Simulation summary

With r²SCAN+D4, we obtain for the (100) surface plane of tetragonal In₅AsSb₄ in I4̄ (20.3 Å slab) an E_vac − E_VBM of 4.42 eV.
Calculations on Sc3Ru2PdIn3 in P-62m with PET-OMAD-S (machine-learned potential) yield an elastic tensor component C44 of 49.09 GPa, a Hill-averaged Poisson ratio of 0.379, a longitudinal acoustic velocity (polycrystalline average) of 4.467 km s⁻¹, a polycrystalline transverse sound velocity of 1.970 km s⁻¹ and a Debye temperature from elastic constants of 250.4 K.
Calculations on Zn-site Hg (site 2 of 2) in monoclinic Cd₂Zn₃S₅ in C2 (site fraction 1/9) with DFT (r2SCAN) yield a substitution energy E_sub of 1.59 eV.
With r²SCAN+rVV10, we obtain for the (112̄0) surface plane of trigonal SrCoSeO₆ in P312 (7.3 Å slab) (remark: doubtful: it includes the strain energy of another functional's geometry) a specific surface energy of 0.94 J m⁻².